Q: What does LAK on r2SCAN geometries give for an O atom (bonded to 1 In, 1 Ga and 1 Zn; 3.73 Å from the defect) at an O vacancy holding one H (charge -1; as H on metal; the missing O was bonded to 3 In; nearest metals In at 1.6 Å, In at 2.1 Å, In at 2.2 Å, Ga at 2.9 Å and Ga at 3.5 Å) in amorphous InGaZnO4 (cooled at 3 K/ps) (remark: such values missed their lab check; a learned potential made the glass; metals trap two of the electrons, and in HSE06 such forms are almost never as stable as charge +1)?
A: The ¹⁷O quadrupole coupling C_Q (eQV_zz/h) is -4.09 MHz.

Q: What does HSE06 on r2SCAN geometries give for an O atom (bonded to 1 In, 2 Ga and 1 Zn; to 2 Ga and 1 Zn without the defect; 2.27 Å from the defect) at interstitial H (charge -1; as H on metal; nearest metals Ga at 1.7 Å, In at 1.9 Å, In at 3.0 Å, Ga at 3.0 Å and In at 3.2 Å) in a-In–Ga–Zn–O with cation ratio In:Ga:Zn = 2:1:2 (remark: such values missed their lab check; a learned potential made the glass; usually not the lowest form at this charge)?
A: The ¹⁷O quadrupole coupling C_Q (eQV_zz/h) is -2.23 MHz.

Q: What does HSE06 on r2SCAN geometries give for an O atom (bonded to 2 In and 2 Ga; 3.49 Å from the defect) at interstitial H (charge -1; as a hydroxyl; nearest metals Ga at 2.5 Å, Ga at 2.5 Å, Ga at 2.5 Å, In at 2.5 Å and Ga at 3.1 Å) in amorphous oxide of In and Ga in the atomic ratio 1:1 (remark: such values missed their lab check; a learned potential made the glass; metals trap two of the electrons, and in HSE06 such forms are almost never as stable as charge +1; includes a lasting rearrangement of the glass)?
A: The ¹⁷O quadrupole coupling C_Q (eQV_zz/h) is -2.48 MHz.

Task: estimate the LAK on r2SCAN geometries result for an O atom (bonded to 3 In and 1 Ga at 2.04 to 2.22 Å) in a-In–Ga–Zn–O with cation ratio In:Ga:Zn = 3:1:2 (quenched sample no. 3, free of defects) (remark: such values missed their lab check; a learned potential made the glass).
Answer: ¹⁷O quadrupole coupling C_Q (eQV_zz/h) -2.24 MHz